First-principles data

According to r2SCAN+rVV10, the reaction AsH3(g) + Cl* → AsH2* + HCl(g) (exchange with a surface group; the molecule's H atom bonds to the surface group's Cl atom, and the rest of the molecule stays on the surface) at a surface Ga atom on otherwise clean GaP(001)(2×4) terminated by heterodimers (adsorbate on an adjacent P: H, cell area: 2.36 nm²) (remark: its k-points omit Γ, so the gap may be too wide) has a highest occupied level of the slab relative to the vacuum level before the reaction of -5.22 eV, a lowest unoccupied eigenvalue of the slab prior to the step (E<sub>vac</sub> = 0) of -3.76 eV, an E<sub>HOMO</sub> (slab, vs. vacuum, after reaction, any gas product removed) of -5.01 eV and an E<sub>LUMO</sub> of the reacted slab vs. vacuum (any gas-phase product removed) of -3.56 eV.
At the PBE0-D3(BJ)/SMD//B3LYP-D4 level, H<sub>2</sub>SO<sub>4</sub>-assisted hydrolysis of the Si–N bond in the silicon nitride cluster model Si(NHSiH<sub>3</sub>)<sub>2</sub>F-NHSiH<sub>3</sub> in aqueous solution (3 extra explicit H2O, [preassociated etchant] = 1 M, associative mechanism) (remark: this method missed its lab check; another of the molecules may react from a side branch more easily; ωB97M-V's Si-N barriers are far below those from measured etch rates) shows a ΔG‡(25 °C, largest rise from reactants or any earlier minimum, incl. off-path) of 38.3 kJ mol⁻¹ and a base-10 logarithm of the per-bond Eyring rate in s⁻¹ at 25 °C and a pre-associated etchant concentration of 1 mol L⁻¹ of 6.1.